1T-HfSe2 (P-3m1), scheme: MBD-FI, parts: layers
functional: HSE06+MBD-FI
exfoliation energy in HSE06+MBD-FI: 16.1 meV/Å²

monoclinic HfZrS₆ (hafnium zirconium sulfide) (Pm), scheme: MBD-FI, parts: layers
functional: HSE06+MBD-FI (on r2SCAN+rVV10's structures)
exfoliation energy in HSE06+MBD-FI: 16.7 meV/Å²